Calculated properties

RPBE on r2SCAN geometries gives Ir in solid solution in RuSi in Pm-3m (chemical-potential range limited by precipitation of the pure elements or by vacancies forming spontaneously, without other compounds as competing phases) (remark: the same calculation in r2SCAN missed its lab check; this route is in doubt) an equilibrium Ea for Ru-vacancy-assisted diffusion from the ground-state site, Ru-rich of 4.63 eV, an equilibrium Ea for Si-vacancy-assisted diffusion from the ground-state site, Ru-rich of 4.12 eV, an equilibrium Ea for Ru-vacancy-assisted diffusion from the ground-state site, Si-rich of 4.16 eV and an equilibrium Ea for Si-vacancy-assisted diffusion from the ground-state site, Si-rich of 5.53 eV.